Ca4SSe3 (P4/mmm)
functional: HSE06 hybrid DFT
theoretical smallest direct gap: 3.075 eV

CaCu2SiS4 (I-42m)
functional: HSEsol
theoretical smallest direct gap: 3.127 eV

AlVO4 (P2/c)
functional: DFT-LDA
theoretical smallest direct gap: 1.564 eV

Rb2Ca2H4ClF (I4/mmm)
functional: SG4
theoretical smallest direct gap: 2.783 eV

Hg3ZnS2Te2 (Pmm2), +1.2% biaxial strain in the (001) plane
functional: HSE06 hybrid DFT
theoretical smallest direct gap: 0.263 eV

CsYIn2I4Br2 (P1), +2% uniaxial strain along [001]
functional: evGW0@r2SCAN
theoretical smallest direct gap: 4.165 eV

InGa2AlSb2As2 (Cm), -3% uniaxial strain along [001]
functional: PBE0+SOC
theoretical smallest direct gap: 1.310 eV
E_strain: 7.358 meV/atom
σ (uniaxial, tension positive): -2.860 GPa

Cd5SSe3Te (R3m), +2.4% uniaxial strain along [11-20]
functional: r2SCAN meta-GGA
theoretical smallest direct gap: 0.334 eV